Simulation summary

S substituting for Si at the (112)[1-10] symmetric tilt grain boundary in C11b MoSi2, one solute atom per 0.82 nm² | RPBE (remark: not checked against measurements) | energy change on moving the solute from a substitutional site in bulk MoSi2 to the most stable segregation site -0.96 eV